DFT results

According to r2SCAN, gallium replacing tin in monoclinic Ta2SnO6 [C2/c] (1 in 4) has a total magnetic moment per cell of 1 μ_B.
According to optPBE-vdW, rhenium replacing tin in orthorhombic Sr2SnO4 (distrontium stannate) [Cmce] (1 in 4) has a total magnetic moment per cell of 3.002 μ_B and a maximum site-projected spin moment of 2.255 μ_B.
According to r2SCAN, tin replacing antimony in hexagonal Ba3Sb2P [P-62m] (8.33% Sn) has a total magnetic moment per cell of 1 μ_B and a maximum site-projected spin moment of 0.226 μ_B.
According to r2SCAN, a neutral zinc vacancy defect (site 2 of 5) in monoclinic MgZn5O6 [Pm] (24-atom cell) has a total magnetic moment per cell of 2 μ_B and a maximum site-projected spin moment of 0.422 μ_B.